Calculated properties

formula & space group & theory & result \\
\hline
CsTl2VSe4 & I-42m & r2SCAN+rVV10 & in-plane (ab) electron effective mass 1.6 m₀; c-axis electron effective mass 9.4 m₀ \\
Li$_{3}$NaPa$_{2}$Se$_{6}$ & C2/m, no. 12 & r2SCAN meta-GGA & c-axis electron effective mass 2.7 m₀; electron effective mass along b 4.9 m₀; conduction-band effective mass along the bc-plane normal 32 m₀ \\
C$_{2}$O$_{6}$PuTl & C2/c, no. 15 & r2SCAN meta-GGA & [101]-direction electron mass 50 m₀ \\
CaPdF6 & R-3 & r2SCAN meta-GGA & in-plane (ab) electron effective mass 7.2 m₀; c-axis electron effective mass 7.2 m₀ \\
Ra$_{3}$Cm$_{2}$MoO$_{9}$ & P-3m1, no. 164 & r2SCAN meta-GGA & in-plane (ab) electron effective mass 1.2 m₀; c-axis electron effective mass 2.3 m₀ \\
BaCu3V2O8(OH)2 & C2/m & r2SCAN meta-GGA & electron effective mass along b 6.5 m₀ \\
Sr4BiSbBr2 & P2/m & r2SCAN+rVV10 & electron effective mass along b 0.27 m₀; c-axis electron effective mass 0.28 m₀; conduction-band effective mass along the bc-plane normal 0.34 m₀ \\
CdHg$_{2}$MgS$_{4}$ & I-42m, no. 121 & r2SCAN+rVV10 & in-plane (ab) electron effective mass 0.15 m₀; c-axis electron effective mass 0.16 m₀ \\
AgO$_{8}$W$_{2}$Y & P1, no. 1 & r2SCAN meta-GGA & electron effective mass at 22° from [10−1] 1.4 m₀; electron effective mass at 23° from [110] 1.8 m₀; electron effective mass at 24° from [1−11] 3.4 m₀ \\
Al$_{3}$Ge$_{2}$O$_{14}$SbSr$_{3}$ & P321, no. 150 & r2SCAN meta-GGA & in-plane (ab) electron effective mass 0.45 m₀; c-axis electron effective mass 0.44 m₀ \\
CrO$_{5}$TiY & Pbam, no. 55 & r2SCAN+U & electron effective mass along b 1.4 m₀; c-axis electron effective mass 4.0 m₀; conduction-band effective mass along a 5.6 m₀ \\
F$_{6}$SrTa & R-3m, no. 166 & r2SCAN meta-GGA & in-plane (ab) electron effective mass 16 m₀; c-axis electron effective mass 14 m₀ \\
Hg$_{2}$InRbTe$_{4}$ & I222, no. 23 & r2SCAN+rVV10 & conduction-band effective mass along a 0.16 m₀; electron effective mass along b 0.31 m₀; c-axis electron effective mass 0.51 m₀ \\
AgOPrSe & P4/nmm, no. 129 & r2SCAN meta-GGA & in-plane (ab) electron effective mass 0.28 m₀; c-axis electron effective mass 0.35 m₀ \\
Ca$_{2}$Te$_{6}$Tl$_{3}$U & C2/m, no. 12 & r2SCAN+rVV10 & electron effective mass along b 2.2 m₀; electron effective mass at 11° from [101] 5.2 m₀; electron effective mass at 6° from [10−1] 6.0 m₀ \\
F$_{9}$Hg$_{2}$Tl$_{3}$Zn & P-3m1, no. 164 & r2SCAN meta-GGA & in-plane (ab) electron effective mass 0.96 m₀; c-axis electron effective mass 3.9 m₀ \\
HLiO$_{3}$PTl & C2, no. 5 & r2SCAN+rVV10 & electron effective mass at 2° from the normal to the ab plane 0.91 m₀; effective mass of electrons at an angle of 2° to the crystallographic a axis 5.1 m₀; electron effective mass along b 7.3 m₀ \\
BrClO$_{2}$V$_{2}$ & Pmm2, no. 25 & r2SCAN+U+rVV10 & electron effective mass along b 2.2 m₀; conduction-band effective mass along a 5.3 m₀ \\
Ba$_{3}$O$_{9}$Ti$_{2}$Zr & P-3m1, no. 164 & r2SCAN meta-GGA & in-plane (ab) electron effective mass 0.78 m₀; c-axis electron effective mass 0.79 m₀ \\
CdLiO$_{5}$Pu & C2/c, no. 15 & r2SCAN meta-GGA & [101]-direction electron mass 2.2 m₀; electron effective mass at 12° from [10−1] 11 m₀; electron effective mass along b 36 m₀ \\
NbO$_{8}$RbV$_{2}$ & Pnma, no. 62 & r2SCAN meta-GGA & electron effective mass along b 1.3 m₀; c-axis electron effective mass 3.2 m₀; conduction-band effective mass along a 17 m₀ \\
C$_{12}$H$_{8}$N$_{4}$O$_{14}$Pr$_{2}$ & C2/c, no. 15 & r2SCAN+rVV10 & effective electron mass at 6° to the c direction 7.2 m₀; electron effective mass along b 12 m₀; effective electron mass at 6° to the a* axis 22 m₀ \\
AuO$_{4}$Sb & Cc, no. 9 & r2SCAN meta-GGA & electron effective mass at 2° from the normal to the ab plane 0.35 m₀; electron effective mass along b 0.43 m₀; effective mass of electrons at an angle of 2° to the crystallographic a axis 0.52 m₀ \\
C20H11NO2 & C2/c & r2SCAN+rVV10 & electron effective mass along b 3.5 m₀; electron effective mass at 8° from [101] 5.1 m₀; [10−1]-direction electron mass 12 m₀ \\